## SrMgPt4Sn2 (R-3m), +1.5% uniaxial strain along [0001], other dimensions held
DFT (r2SCAN) results
mean distance to the nearest neighbour: 2.727 Å
shortest distance from Sr to its first shell of neighbours: 3.337 Å
longest distance from Sr to its first shell of neighbours: 3.869 Å

## Sc3VRu4 (R-3m), +1.5% biaxial strain in the (0001) plane, other dimensions held
DFT (r2SCAN) results
mean distance to the nearest neighbour: 2.625 Å
shortest distance from Ru to its first shell of neighbours: 2.586 Å
longest distance from Ru to its first shell of neighbours: 3.338 Å